compound & symmetry & functional & excess of the least direct gap over the band gap by DD-r2SCANH [eV] \\
\hline
MgZn$_3$Te$_4$ (magnesium zinc telluride) & P-43m & DD-r2SCANH with spin-orbit coupling & 0.00 \\